Calculated properties

| Compound | Space group | System | Functional | Result |
|---|---|---|---|---|
| Co5Rh6Si | P4/mmm | - | DFT (r2SCAN) | density 10.13 g/cm³; energy above competing phases 59 meV/atom; cohesive energy 5.23 eV/atom; states at Fermi level 0.56 per eV per atom |
| Ti2BN | Pmma, No. 51 | - | DFT (r2SCAN) | density 4.88 g/cm³; energy above competing phases 32 meV/atom; cohesive energy 6.52 eV/atom; states at Fermi level 0.31 per eV per atom |
| La4Os | I4_1/amd, No. 141 | - | DFT (LDA) | density 7.83 g/cm³; energy above competing phases 16 meV/atom; states at Fermi level 1.22 per eV per atom |
| Ti16Ta16CuC15N16 | R3m | no spin | DFT (r2SCAN) | density 10.17 g/cm³; cohesive energy 7.37 eV/atom; states at Fermi level 0.358 per eV per atom |
| CuTaS2 | P3m1, No. 156 | no spin | DFT (r2SCAN) | density 7.81 g/cm³; cohesive energy 5.10 eV/atom; states at Fermi level 0.269 per eV per atom |
| RhCu3Be4 | P4/mmm, No. 123 | - | DFT (r2SCAN) | density 6.94 g/cm³; energy above competing phases 23 meV/atom; cohesive energy 4.30 eV/atom; states at Fermi level 0.26 per eV per atom |
| Ti6Mo2N9 | Immm, No. 71 | - | DFT (r2SCAN) | density 5.93 g/cm³; cohesive energy 6.33 eV/atom; states at Fermi level 0.33 per eV per atom |
| Li4Sr3Si2N6 | Cm, No. 8 | - | DFT (r2SCAN) | density 3.63 g/cm³; cohesive energy 4.33 eV/atom |
| TiVB3 | Pmma, No. 51 | - | DFT (r2SCAN) | density 5.02 g/cm³; cohesive energy 6.58 eV/atom; states at Fermi level 0.189 per eV per atom |
| Al3TiO6 | P1, No. 1 | - | r2SCAN+U | density 4.11 g/cm³; energy above competing phases 45 meV/atom |
| Rb4Si11O24 | P-4, No. 81 | - | DFT (r2SCAN) | density 2.55 g/cm³; cohesive energy 5.96 eV/atom |
| CuBe2AlO4 | R-3m, No. 166 | - | r2SCAN+U | density 4.31 g/cm³ |
| Ni2SnSb | Pmma, No. 51 | - | r2SCAN+rVV10 | density 8.85 g/cm³; energy above competing phases 9 meV/atom; cohesive energy 4.29 eV/atom; states at Fermi level 0.51 per eV per atom |
| Na2AuAs | Cmcm, No. 63 | - | DFT (r2SCAN) | density 5.88 g/cm³; energy above competing phases -76 meV/atom; cohesive energy 2.70 eV/atom |
| Nb2Fe3Al3 | R-3m, No. 166 | - | DFT (r2SCAN) | density 6.29 g/cm³; energy above competing phases 35 meV/atom; cohesive energy 4.98 eV/atom; states at Fermi level 0.64 per eV per atom |
| InVI3 | P6_3/mmc, No. 194 | - | r2SCAN+rVV10 | density 5.18 g/cm³; energy above competing phases 78 meV/atom; cohesive energy 3.01 eV/atom |
| Sc5Hf6N12 | Cmcm | - | DFT (r2SCAN) | density 9.06 g/cm³; energy above competing phases 14 meV/atom; cohesive energy 7.09 eV/atom; states at Fermi level 0.13 per eV per atom |
| GeTa2O6 | Cc | - | r2SCAN+rVV10 | density 7.84 g/cm³; energy above competing phases 22 meV/atom; cohesive energy 6.94 eV/atom |
| Cr7C5 | Cmcm, No. 63 | - | DFT (r2SCAN) | density 6.15 g/cm³; energy above competing phases 54 meV/atom; cohesive energy 5.16 eV/atom; states at Fermi level 0.32 per eV per atom |
| In2Ti8N9 | P-3m1, No. 164 | no spin | DFT (r2SCAN) | density 5.81 g/cm³; cohesive energy 6.11 eV/atom; states at Fermi level 0.332 per eV per atom |
| CsZr9N12 | C2/m | - | r2SCAN+rVV10 | density 5.24 g/cm³; cohesive energy 6.83 eV/atom; states at Fermi level 0.233 per eV per atom |
| Sc17Mo3TcO36 | P1, No. 1 | - | DFT (r2SCAN) | density 4.46 g/cm³; energy above competing phases 24 meV/atom; cohesive energy 6.78 eV/atom |
| K2AgSbTe3 | P2_13, No. 198 | - | r2SCAN+rVV10 | density 4.47 g/cm³; energy above competing phases 48 meV/atom; cohesive energy 2.81 eV/atom |
| NaInMo2O8 | I-4, No. 82 | - | r2SCAN+rVV10 | density 5.40 g/cm³; energy above competing phases 24 meV/atom; cohesive energy 5.32 eV/atom |
| LaPt4In | F-43m, No. 216 | - | DFT (r2SCAN) | density 15.06 g/cm³; energy above competing phases -6 meV/atom; cohesive energy 5.74 eV/atom; states at Fermi level 0.47 per eV per atom |
| K5Mo3O11(OH) | P-1, No. 2 | - | DFT (r2SCAN) | density 3.16 g/cm³; energy above competing phases 29 meV/atom; cohesive energy 4.90 eV/atom |
| MnCr3O6 | P2_1, No. 4 | - | r2SCAN+U | density 5.18 g/cm³; energy above competing phases 34 meV/atom |
| Cu24AsSe11 | P1, No. 1 | - | DFT (r2SCAN) | density 6.83 g/cm³; energy above competing phases 37 meV/atom; cohesive energy 3.56 eV/atom; states at Fermi level 0.16 per eV per atom |
| Ag3V4O12 | C2/m, No. 12 | - | DFT (r2SCAN) | density 4.88 g/cm³; cohesive energy 5.12 eV/atom |
| Tl2Ba5Mn5(SO4)12 | P1 | - | r2SCAN+U | density 4.03 g/cm³; energy above competing phases 27 meV/atom |
| Co4Ga3Ge | Im-3m | - | DFT (r2SCAN) | density 9.17 g/cm³; energy above competing phases 45 meV/atom; cohesive energy 4.04 eV/atom; states at Fermi level 0.25 per eV per atom |
| RaSrTi2O6 | Pm-3m, No. 221 | - | r2SCAN+rVV10 | density 6.71 g/cm³; energy above competing phases 18 meV/atom; cohesive energy 6.49 eV/atom |